Cs₄CuNi₃As₄ (P1) | r2SCAN+rVV10 | density of states within about 0.4 eV of the Fermi energy 0.589 states/eV per atom
GaBPSb (Cm), neutral Sb vacancy (site 2 of 3), 24-atom cell, from the pure elements | rev-vdW-DF2 (remark: doubtful: it includes the strain energy of another functional's geometry) | E_f 1.10 eV
Zn4SSe2Te (Amm2) | DFT (PBEsol) | directionally averaged hole effective mass (harmonic mean) 0.214 mₑ
Ti₃Cu₄Ge₂(101̄0) (P6̄2m), t_film = 21.2 Å | DFT (PBEsol) | surface energy 2.16 J m-2